| Formula | Symmetry | observed | Functional | Remark | Result |
|---|---|---|---|---|---|
| Ba3RhN3 | P63/m | - | r2SCAN+rVV10 | - | current spin polarization P (majority minus minority) -44 %; √⟨v_F²⟩ 2.56 10⁵ m/s; lowest plasma frequency ω_p along any direction 0.62 eV; resistivity × mean free path (ρλ) 43.0 10⁻¹⁶ Ω m²; resistivity–mean free path product along the most favorable axis 16.2 10⁻¹⁶ Ω m²; resistivity scaling figure of merit ρ_0 × λ (worst axis) 255.4 10⁻¹⁶ Ω m² |
| elpasolite Cs2NaLuBr6 | - | Cs2NaLuBr6 (Fm-3m): density 4.3 g/cm³ (Ce-doped) | DFT-r2SCAN | - | mass density 4.40 g/cm^3; decomposition energy (negative if stable) -14 meV/atom; cohesive energy (E_coh) 3.56 eV/atom |
| CdAlSbTe | R3m | - | DD-r2SCANH with spin-orbit coupling | - | calculated energy gap 1.70 eV |
| Hg2GeSe4 | I-4 | - | DFT-r2SCAN | - | high-frequency relative permittivity 9.43 |
| ordered Sr0.5Ca0.5AgI3 | R-3 | - | r2SCAN+rVV10 | - | mean atomic volume 39.6 Å³/atom |
| thulium oxysulfide | P-3m1 | - | DFT-r2SCAN | 4f moments left out | magnetic moment 0.00 μ_B/atom |
| NbO2Cl | P21/m | - | r2SCAN+rVV10 | - | static ε_r 11.6 |
| CaOsO3 | Cmcm | - | DFT-r2SCAN | - | mass density 8.14 g/cm^3; decomposition energy (negative if stable) 52 meV/atom; cohesive energy (E_coh) 5.73 eV/atom |
| HfAu | P4/nmm | - | phonons alone in PBEsol, at 300 K | - | 300 K mean free path of conduction electrons 9.3 nm |
| TiSb2O6 | R3 | - | r2SCAN+rVV10 | - | formation energy -1.98 eV/atom |
| SrPd2Ga | R-3m | - | DFT-PBEsol | - | magnetic moment 0.00 μ_B/atom |
| Sc4CI5 | C2/m | - | DFT-r2SCAN | - | minimum plasma energy over polarizations 0.30 eV; fraction of incident solar radiation absorbed by a flat surface 75 %; −Re(ε)/Im(ε) at a wavelength of 633 nm 0.00; reflectance at 633 nm 19 %; visible light transmittance of a film 10 nm thick 72 %; reflectivity difference ΔR between polarisations at λ = 633 nm 14 points |